Calculated properties

When rhombohedral vanadium aluminium carbide (#166) is calculated with PBEsol, the ρ(300 K) is 32.2 micro-ohm cm. In experiments on V2AlC (MAX phase), the resistivity is 25 μΩ cm (300 K, residual resistivity ratio 7.1).
We ran PBEsol on hexagonal TaHfVN3 (#174) and found that its ρ(300 K) is 43.4 micro-ohm cm.